DFT results

Crystal & Case & Functional & Remark & Quadrupole coupling C_Q of ¹⁷O [MHz] & Field-gradient asymmetry η \\
\hline
InGaZnO₄ (amorphous, low density, 5.53 g/cm³) & O atom (neighbours Ga at 1.86 Å (which has 4 O), Zn at 1.94 Å (4 O), Zn at 2.06 Å (4 O), Zn at 2.09 Å (5 O); 2.32 Å from the defect) at an O vacancy (charge +2; the missing O was bonded to 1 In and 3 Zn; nearest metals Zn at 2.1 Å, In at 2.2 Å, Zn at 2.7 Å, Zn at 2.8 Å and Ga at 3.3 Å) & LAK on r2SCAN geometries & such values missed their lab check; a learned potential made the glass & -2.83 & 0.72 \\